DFT results

Crystal & Symmetry & Case & Functional & Result \\
\hline
orthorhombic VWO5 & No. 38 & at the lattice parameters of IrWO5 & PBE+rVV10L & net moment 0.13 μB per atom \\
tetragonal YPd2Sb2 & No. 129 & - & r2SCAN meta-GGA & energy of formation -0.78 eV per atom \\